optB86b-vdW predicts that a two-dimensional (2D) nanosheet of monoclinic WMo<sub>2</sub>S<sub>6</sub> (Cm, monoclinic) (1 layer) has an EA of 4.28 eV. GGA-PBE gives cubic CsKAgSbCl<sub>6</sub> (F-43m, cubic) a reciprocal of the direction-averaged inverse hole effective mass of 0.420 m_0 and a highest Γ-point phonon frequency of the simulation cell of 258.3 cm^-1.